## Mg2ZnO3 [P-3m1], +0.8% uniaxial strain along [1-100]
DFT (LDA) results
theoretical VBM–CBM gap: 3.0 eV

## MnFePd2 [I-4m2, #119]
DFT-PBEsol results
remark: not the ground state
theoretical VBM–CBM gap: 0.0 eV